Simulation summary

Calculations on NiRbO₆I (P312, No. 149) with DD-RSH-CAM yield an absorption edge at α = 10 μm⁻¹ of 4.848 eV, a power reflection coefficient at 589 nm of 10.29 %, a refractive index at 589 nm of 1.944, an imaginary part of the refractive index at 589 nm of 0.000, a refractive index at 193 nm of 1.285 and an imaginary part of the refractive index at 193 nm of 0.833. With PBE0, we obtain for Sb2S3 (R-3c) an absorption edge at α = 10 μm⁻¹ of 2.983 eV, a power reflection coefficient at 589 nm of 27.31 %, a refractive index at 589 nm of 3.189, an imaginary part of the refractive index at 589 nm of 0.000, a refractive index at 193 nm of 2.033 and an imaginary part of the refractive index at 193 nm of 2.317. Experiment gives Sb2S3 (Pnma) a refractive index of 3.308 (at 1550 nm, crystalline state, ellipsometry). Calculations on Al6NP4As (P3m1) (at 4 GPa) with PBEsol yield an absorption edge at α = 10 μm⁻¹ of 3.277 eV, a power reflection coefficient at 589 nm of 28.58 %, a refractive index at 589 nm of 3.291, an imaginary part of the refractive index at 589 nm of 0.137, a refractive index at 193 nm of 1.582 and an imaginary part of the refractive index at 193 nm of 2.759. With HSE06, we obtain for CdZnMg₂O₄ (C2/m, No. 12) an absorption edge at α = 10 μm⁻¹ of 4.583 eV, a power reflection coefficient at 589 nm of 9.764 %, a refractive index at 589 nm of 1.909, an imaginary part of the refractive index at 589 nm of 0.000, a refractive index at 193 nm of 2.114 and an imaginary part of the refractive index at 193 nm of 0.447. Calculations on PtC₂O₄ (P2₁/c, No. 14) with HSE06 yield an absorption edge at α = 10 μm⁻¹ of 2.983 eV, a power reflection coefficient at 589 nm of 12.71 %, a refractive index at 589 nm of 2.108, an imaginary part of the refractive index at 589 nm of 0.000, a refractive index at 193 nm of 1.797 and an imaginary part of the refractive index at 193 nm of 1.274. With PBEsol, we obtain for akimotoite (magnesium metasilicate) (+3% isotropic strain within the (11-20) plane) an absorption edge at α = 10 μm⁻¹ of 6.450 eV, a power reflection coefficient at 589 nm of 8.446 %, a refractive index at 589 nm of 1.819, an imaginary part of the refractive index at 589 nm of 0.000, a refractive index at 193 nm of 2.115 and an imaginary part of the refractive index at 193 nm of 0.149. In experiments on unstrained MgSiO3 (clinoenstatite, P21/c), the refractive index is 1.66 (at 589 nm). With r2SCAN, we obtain for CaSr₂B₆O₁₂ (R-3, No. 148) an absorption edge at α = 10 μm⁻¹ of 7.444 eV, a power reflection coefficient at 589 nm of 6.212 %, a refractive index at 589 nm of 1.664, an imaginary part of the refractive index at 589 nm of 0.000, a refractive index at 193 nm of 1.944 and an imaginary part of the refractive index at 193 nm of 0.033. Calculations on SnSeO5 (C2/c) (at 1.5 GPa) with HSE06 yield an absorption edge at α = 10 μm⁻¹ of 5.268 eV, a power reflection coefficient at 589 nm of 8.316 %, a refractive index at 589 nm of 1.810, an imaginary part of the refractive index at 589 nm of 0.000, a refractive index at 193 nm of 1.984 and an imaginary part of the refractive index at 193 nm of 0.433. Calculations on As₄GeS₈ (F-43m, No. 216) (under an applied pressure of 4.5 GPa) with HSE06 yield an absorption edge at α = 10 μm⁻¹ of 2.331 eV, a power reflection coefficient at 589 nm of 35.60 %, a refractive index at 589 nm of 3.957, an imaginary part of the refractive index at 589 nm of 0.068, a refractive index at 193 nm of 1.878 and an imaginary part of the refractive index at 193 nm of 2.243. Calculations on Zn₅BeS₄Te₂ (R3, No. 146) with HSE06 yield an absorption edge at α = 10 μm⁻¹ of 4.077 eV, a power reflection coefficient at 589 nm of 18.82 %, a refractive index at 589 nm of 2.532, an imaginary part of the refractive index at 589 nm of 0.002, a refractive index at 193 nm of 2.760 and an imaginary part of the refractive index at 193 nm of 1.900. Calculations on silver aluminium oxide (Pna2₁, No. 33) with v2-sregTM yield an absorption edge at α = 10 μm⁻¹ of 3.758 eV, a power reflection coefficient at 589 nm of 12.66 %, a refractive index at 589 nm of 2.093, an imaginary part of the refractive index at 589 nm of 0.137, a refractive index at 193 nm of 2.132 and an imaginary part of the refractive index at 193 nm of 0.783. Calculations on CdAgCsSe₂ (I-4m2, No. 119) (with the lattice vectors of CsAgCdTe₂) with mBJ yield an absorption edge at α = 10 μm⁻¹ of 3.429 eV, a power reflection coefficient at 589 nm of 16.64 %, a refractive index at 589 nm of 2.364, an imaginary part of the refractive index at 589 nm of 0.163, a refractive index at 193 nm of 1.850 and an imaginary part of the refractive index at 193 nm of 1.814. With SOGGA, we obtain for Rh₄Ti₄AsP₃ (P-43m, No. 215) an absorption edge at α = 10 μm⁻¹ of 2.063 eV, a power reflection coefficient at 589 nm of 54.87 %, a refractive index at 589 nm of 6.643, an imaginary part of the refractive index at 589 nm of 0.675, a refractive index at 193 nm of 1.803 and an imaginary part of the refractive index at 193 nm of 2.489. With TPSSh, we obtain for wurtzite GaAs (P63mc) (+5.4% shear strain between [0001] and [1-100]) an absorption edge at α = 10 μm⁻¹ of 2.558 eV, a power reflection coefficient at 589 nm of 33.23 %, a refractive index at 589 nm of 3.710, an imaginary part of the refractive index at 589 nm of 0.206, a refractive index at 193 nm of 1.562 and an imaginary part of the refractive index at 193 nm of 2.937. In experiments on unstrained GaAs (F-43m), the refractive index is 3.6 (at 1-2 THz). Calculations on MoSr₃O₆ (C2/m, No. 12) (under an applied pressure of 10 GPa) with CAM-B3LYP yield an absorption edge at α = 10 μm⁻¹ of 7.358 eV, a power reflection coefficient at 589 nm of 9.453 %, a refractive index at 589 nm of 1.888, an imaginary part of the refractive index at 589 nm of 0.000, a refractive index at 193 nm of 2.231 and an imaginary part of the refractive index at 193 nm of 0.000. Calculations on alpha-V2O5 (Pmmn) with MVS yield an absorption edge at α = 10 μm⁻¹ of 2.863 eV, a power reflection coefficient at 589 nm of 18.41 %, a refractive index at 589 nm of 2.503, an imaginary part of the refractive index at 589 nm of 0.000, a refractive index at 193 nm of 2.101 and an imaginary part of the refractive index at 193 nm of 1.275. As measured, it has a refractive index of 2.42. With PBEsol, we obtain for CdPb₄Te₅ (I4/mmm, No. 139) an absorption edge at α = 10 μm⁻¹ of 1.109 eV, a power reflection coefficient at 589 nm of 67.85 %, a refractive index at 589 nm of 4.678, an imaginary part of the refractive index at 589 nm of 5.095, a refractive index at 193 nm of 1.392 and an imaginary part of the refractive index at 193 nm of 1.785. Calculations on BiF3 (P63/mmc) (at 2.5 GPa) with r2SCAN yield an absorption edge at α = 10 μm⁻¹ of 5.965 eV, a power reflection coefficient at 589 nm of 10.17 %, a refractive index at 589 nm of 1.937, an imaginary part of the refractive index at 589 nm of 0.000, a refractive index at 193 nm of 2.841 and an imaginary part of the refractive index at 193 nm of 0.965. In the lab, BiF3 (cubic, Fm-3m) at ambient pressure shows a refractive index of 1.74 (at 589 nm). Calculations on Mg₄HgS₅ (I-4, No. 82) with vdW-DF2 yield an absorption edge at α = 10 μm⁻¹ of 3.131 eV, a power reflection coefficient at 589 nm of 18.38 %, a refractive index at 589 nm of 2.501, an imaginary part of the refractive index at 589 nm of 0.000, a refractive index at 193 nm of 2.160 and an imaginary part of the refractive index at 193 nm of 1.704. Calculations on SrAu2GeO4 (I222) with GW (G0W0@r2SCAN) yield an absorption edge at α = 10 μm⁻¹ of 3.338 eV, a power reflection coefficient at 589 nm of 17.75 %, a refractive index at 589 nm of 2.456, an imaginary part of the refractive index at 589 nm of 0.000, a refractive index at 193 nm of 1.987 and an imaginary part of the refractive index at 193 nm of 0.890. Calculations on Zn3S2Se (P-4m2) with HSE06 yield an absorption edge at α = 10 μm⁻¹ of 4.171 eV, a power reflection coefficient at 589 nm of 17.65 %, a refractive index at 589 nm of 2.449, an imaginary part of the refractive index at 589 nm of 0.000, a refractive index at 193 nm of 3.490 and an imaginary part of the refractive index at 193 nm of 1.155. Calculations on Zn₅HgS₅Se (P3m1, No. 156) (-2.4% [0001] uniaxial strain) with HSE06 yield an absorption edge at α = 10 μm⁻¹ of 4.117 eV, a power reflection coefficient at 589 nm of 17.68 %, a refractive index at 589 nm of 2.451, an imaginary part of the refractive index at 589 nm of 0.004, a refractive index at 193 nm of 2.802 and an imaginary part of the refractive index at 193 nm of 1.287. Calculations on silver thioaluminate (R3m, No. 160) with LAK yield an absorption edge at α = 10 μm⁻¹ of 3.300 eV, a power reflection coefficient at 589 nm of 20.99 %, a refractive index at 589 nm of 2.691, an imaginary part of the refractive index at 589 nm of 0.000, a refractive index at 193 nm of 2.938 and an imaginary part of the refractive index at 193 nm of 1.455. In the lab, AgAlS2 (chalcopyrite, I-42d) shows a refractive index of 2.3. Calculations on Zn₃CdO₄ (R-3m, No. 166) (+2% isotropic strain within the (0001) plane) with r2SCAN yield an absorption edge at α = 10 μm⁻¹ of 2.878 eV, a power reflection coefficient at 589 nm of 18.11 %, a refractive index at 589 nm of 2.474, an imaginary part of the refractive index at 589 nm of 0.127, a refractive index at 193 nm of 2.071 and an imaginary part of the refractive index at 193 nm of 0.824. With PBEsol, we obtain for Mg₄CaBaAs₄ (Cmmm, No. 65) an absorption edge at α = 10 μm⁻¹ of 1.689 eV, a power reflection coefficient at 589 nm of 44.39 %, a refractive index at 589 nm of 4.377, an imaginary part of the refractive index at 589 nm of 1.603, a refractive index at 193 nm of 0.954 and an imaginary part of the refractive index at 193 nm of 2.151. With r2SCAN, we obtain for MoLa₂O₆ (I-42m, No. 121) (under an applied pressure of 12 GPa) an absorption edge at α = 10 μm⁻¹ of 4.513 eV, a power reflection coefficient at 589 nm of 13.99 %, a refractive index at 589 nm of 2.195, an imaginary part of the refractive index at 589 nm of 0.000, a refractive index at 193 nm of 2.801 and an imaginary part of the refractive index at 193 nm of 1.010. With PBEsol, we obtain for stannite CZSiS (I-42m, No. 121) an absorption edge at α = 10 μm⁻¹ of 2.553 eV, a power reflection coefficient at 589 nm of 27.86 %, a refractive index at 589 nm of 3.224, an imaginary part of the refractive index at 589 nm of 0.185, a refractive index at 193 nm of 2.513 and an imaginary part of the refractive index at 193 nm of 1.800. With SCAN, we obtain for AgSr₂O₂I (R-3m, No. 166) an absorption edge at α = 10 μm⁻¹ of 3.504 eV, a power reflection coefficient at 589 nm of 13.11 %, a refractive index at 589 nm of 2.135, an imaginary part of the refractive index at 589 nm of 0.000, a refractive index at 193 nm of 2.320 and an imaginary part of the refractive index at 193 nm of 0.929. Calculations on K₂RbFrCl₄ (P2/m, No. 10) with rSCAN yield an absorption edge at α = 10 μm⁻¹ of 6.286 eV, a power reflection coefficient at 589 nm of 5.454 %, a refractive index at 589 nm of 1.609, an imaginary part of the refractive index at 589 nm of 0.000, a refractive index at 193 nm of 1.964 and an imaginary part of the refractive index at 193 nm of 0.191. Calculations on ZrHf₃Se₈ (R-3m, No. 166) with r2SCAN yield an absorption edge at α = 10 μm⁻¹ of 1.830 eV, a power reflection coefficient at 589 nm of 45.41 %, a refractive index at 589 nm of 4.677, an imaginary part of the refractive index at 589 nm of 1.429, a refractive index at 193 nm of 2.127 and an imaginary part of the refractive index at 193 nm of 1.751. With r2SCAN, we obtain for LuYN₂ (P-3m1, No. 164) (under an applied pressure of 12 GPa) an absorption edge at α = 10 μm⁻¹ of 1.081 eV, a power reflection coefficient at 589 nm of 26.03 %, a refractive index at 589 nm of 2.804, a refractive index at 193 nm of 2.451 and an imaginary part of the refractive index at 193 nm of 0.946. With HSE06, we obtain for Bi₂SrO₆ (P-31m, No. 162) an absorption edge at α = 10 μm⁻¹ of 3.489 eV, a power reflection coefficient at 589 nm of 12.38 %, a refractive index at 589 nm of 2.086, an imaginary part of the refractive index at 589 nm of 0.000, a refractive index at 193 nm of 2.009 and an imaginary part of the refractive index at 193 nm of 0.582.